| Formula | Symmetry | System | Functional | Result |
|---|---|---|---|---|
| Mg$_3$Si$_2$S$_6$ | P$\bar{3}$1c | - | derived from HSE06, and from the study of self-trapping (r²SCAN, with the carrier's self-interaction removed), with any spin-orbit correction | theoretical separation of the self-trapped hole level from the CBM (any SOC correction included in the gap) 2.99 eV |
| SnIn$_3$Mn$_3$SbO$_{12}$ | R3 | - | r²SCAN+U | theoretical density 6.17 g cm⁻³; formation energy with respect to competing phases 10 meV/atom |
| Hg3Ti6N4 | R-3m | (0001) surface | DFT-PBEsol | surface energy 0.84 J/m2 |
| zirconium iron phosphide (ZrFeP) | P$\bar{6}$2m | - | DFT (r2SCAN) | V/N 14.5 Å3/atom |
| BiGaHfSnO8 | Imm2 | - | hybrid DFT (HSE06) | theoretical band gap 2.07 eV |
| yttrium iridium telluride (Y$_3$IrTe$_2$) | P$\bar{3}$m1 | - | DFT (r2SCAN) | E$_f$ -1.34 eV atom⁻¹ |
| samarium rhenium oxide (Sm$_6$ReO$_{12}$) | R$\bar{3}$ | (0001) face | DFT (r2SCAN) | E$_{vac}$ − E$_F$ 3.63 eV |
| Nb$_4$BS$_4$ | I4/mcm | - | DFT (r2SCAN) | theoretical band gap 0.00 eV |